According to PBEsol, Ti2Ta2Ru2Co3Ni3 in Cm has a volume of 12.8 Å³ per atom.